{"formula": "RuSi4P4", "sg": "P1", "xc": "DFT (r2SCAN)", "lattice constant a [Å]": 4.952, "lattice constant b [Å]": 5.652, "lattice constant c [Å]": 6.180}
{"formula": "CdS", "sg": "R3m", "case": "(11-20) surface plane, 6.2-Å-thick slab", "xc": "hybrid DFT (HSE06)", "calculated band gap [eV]": 2.88, "experimental value": "bulk CdS (hexagonal): band gap 2.5 eV (direct, bulk)"}
{"formula": "W6V2CN7", "sg": "P3m1", "xc": "HISS", "density of states within about 0.4 eV of the Fermi level [states/eV per atom]": 0.341}
{"formula": "Mg5Si3", "sg": "Fmmm", "case": "arsenic substituting for silicon (5-fold site), 1/12 substitution", "xc": "DFT (r2SCAN)", "substitution energy [eV]": -1.00}
{"formula": "Au4Ta2NbZr3", "sg": "Amm2", "xc": "PET-MAD-S 1.6 (machine-learned potential)", "bulk modulus [GPa]": 132}
{"formula": "InGa3Te3Se", "sg": "P3m1", "case": "As substituting for Se, 1 in 4", "xc": "rev-vdW-DF2", "remark": "doubtful", "substitution energy [eV]": 1.22}
{"formula": "Zn4Pt2La", "sg": "P4_2/mnm", "xc": "DFT (r2SCAN)", "lattice constant a [Å]": 7.623, "lattice constant c [Å]": 4.234}
{"formula": "RhSr3N3", "sg": "P6_3/m", "case": "cobalt substituting for rhodium, 1/4 substitution", "xc": "DFT (r2SCAN)", "lattice constant a [Å]": 7.658, "lattice constant c [Å]": 5.296, "mean distance from the doped site to its 3 nearest neighbours [Å]": 1.811, "change in volume per atom [%]": -0.208}
{"formula": "LuScO3", "sg": "P63/mmc", "case": "(11-20) surface, 7.0 Å film", "xc": "hybrid DFT (HSE06)", "ionization potential [eV]": 5.77}
{"formula": "CuAgSr", "sg": "I-4m2", "case": "(100) surface plane, 4.3-Å-thick slab", "xc": "DFT (PBEsol)", "remark": "doubtful", "density of states within about 0.2 eV of the Fermi level [states/eV per atom]": 0.358}
{"formula": "Pd4AuIn", "sg": "C2/m", "case": "(100) surface, 4.2 Å film", "xc": "r2SCAN+SOC", "density of states within about 0.2 eV of the Fermi level [states/eV per atom]": 0.687}
{"formula": "ordered Mg0.25Zn0.75Cu", "sg": "P4/mmm", "case": "neutral copper vacancy, supercell size: 32 atoms", "xc": "DFT (PBEsol)", "density of states within about 0.4 eV of the Fermi level [states/eV per atom]": 0.262}
{"formula": "AuMoV2", "sg": "P4/nmm", "case": "(101) surface plane, 9.0-Å-thick slab", "xc": "HSE03", "work function [eV]": 4.08}
{"formula": "Gd2SiO5", "sg": "P2_1/c", "case": "antimony substituting for silicon, 1/4 substitution", "xc": "HISS", "calculated gap between filled and empty levels [eV]": 2.209, "net spin moment of the cell [μB]": 57, "largest spin moment on one atom [μB]": 6.932}
{"formula": "SnPdAg2F8", "sg": "P-1", "case": "(110) surface plane, 11.2-Å-thick slab", "xc": "DFT (r2SCAN)", "calculated band gap [eV]": 1.25}
{"formula": "ordered PdPtNi2Si0.5Ge1.5", "sg": "Pm", "xc": "N12", "remark": "doubtful: it includes the strain energy of another functional's geometry", "formation energy [eV/atom]": -0.65}
{"formula": "TiRhSi", "sg": "Pnma", "case": "(100) surface, 12.4 Å film", "xc": "hybrid DFT (HSE06)", "density of states within about 0.2 eV of the Fermi level [states/eV per atom]": 0.452}
{"formula": "Ru2Si", "sg": "Pnma", "xc": "DFT (PBEsol)", "lattice constant a [Å]": 5.232, "lattice constant b [Å]": 3.991, "lattice constant c [Å]": 7.389}
{"formula": "MoNiCu", "sg": "P-6m2", "case": "(11-20) surface, 10.2 Å film", "xc": "HISS", "calculated band gap [eV]": 0.00}
{"formula": "Sc3Pt2Au", "sg": "P4/mmm", "xc": "optB88-vdW", "density of states within about 0.4 eV of the Fermi level [states/eV per atom]": 0.692}
{"formula": "ordered Rb1.5Na0.5WO4", "sg": "P-3m1", "case": "tantalum substituting for tungsten, 1/6 substitution", "xc": "DFT (r2SCAN)", "net spin moment of the cell [μB]": 1, "largest spin moment on one atom [μB]": 0.389}
{"formula": "CoMgO3", "sg": "R-3", "case": "(0001) surface plane, 13.5-Å-thick slab", "xc": "DFT (PBEsol)", "largest spin moment on one atom [μB]": 0.747}
{"formula": "Sc2Ba3O7", "sg": "I4/mmm", "case": "neutral barium vacancy (12-fold site), supercell size: 24 atoms", "xc": "DFT (r2SCAN)", "density of states within about 0.4 eV of the Fermi level [states/eV per atom]": 1.146}
{"formula": "SnW2TaS8", "case": "neutral sulfur vacancy (next to 2 Sn and 1 W) in a sheet, supercell size: 36 atoms", "xc": "DFT (PBEsol)", "density of states within about 0.4 eV of the Fermi level [states/eV per atom]": 0.243}